PbSn2Br6 (No. 12); DFT-HSE06; computed least direct gap: 3.17 eV
MnOs (Pm-3m); DFT-r2SCAN; density: 15.13 g/cm³; cohesive energy: 5.73 eV/atom; states at Fermi level: 0.43 per eV per atom
SrCaZnBiAs (No. 36); DFT-r2SCAN; volume: 28 Å³ per atom
RbBaP (No. 216); DFT-HSE06; computed least direct gap: 1.86 eV
Cs2CdTiSe4 (No. 70); DFT-r2SCAN; magnetic moment: 0.0 μB per atom
HfZr3 (P-6m2), no spin; DFT-r2SCAN; volume: 23 Å³ per atom
CsNaTe (No. 129); r2SCAN+rVV10; density: 3.97 g/cm³; energy above competing phases: -51 meV/atom; cohesive energy: 2.71 eV/atom
CsSnF3 (No. 160); DFT-r2SCAN; density: 4.49 g/cm³; cohesive energy: 3.97 eV/atom
Zn2As3Br (No. 9); DFT-HSE06; formation energy: -0.3 eV per atom
BaMg3Hg2 (P6/mmm); phonons alone in r2SCAN, at 300 K; mean free path of electrons at 300 K in r2SCAN: 6.7 nm
Hf2AlN MAX phase; DFT-r2SCAN; volume: 16 Å³ per atom
Rb2Pt (No. 194); r2SCAN+rVV10; density: 6.28 g/cm³; cohesive energy: 2.56 eV/atom
LaBiNb2O8 (No. 3); DFT-r2SCAN; largest coupling of a longitudinal thickness vibration: 2.3 %; largest longitudinal piezoelectric strain coefficient: 13.8 pC/N; largest longitudinal piezoelectric stress coefficient: 1.29 C/m²; largest transverse coefficient e31,f of a clamped film: 2.00 C/m²; largest longitudinal piezoelectric voltage coefficient: 38.7 mV m/N; largest harvesting figure e31,f²/ε: 11.6 GPa
MoTe2 (No. 31); r2SCAN+rVV10; width of the hyperbolic range of photon energy: 0.00 eV; chroma C*: 3; lightness L*: 71; redness a*: -1; yellowness b*: -3; share of sunlight that a flat surface absorbs: 59 %
TaNb4Te4 (No. 2); DFT-r2SCAN; computed band gap: 0.0 eV
NiBi6Br (Cm); r2SCAN+rVV10; spin polarisation of the current, negative for the minority spin: 0.0 %; root-mean-square Fermi velocity: 4.54 10⁵ m/s; lowest plasma frequency of any direction: 0.92 eV; resistivity times mean free path: 46.0 10⁻¹⁶ Ω m²; resistivity times mean free path, along the best axis: 18.2 10⁻¹⁶ Ω m²; resistivity times mean free path, along the worst axis: 234.7 10⁻¹⁶ Ω m²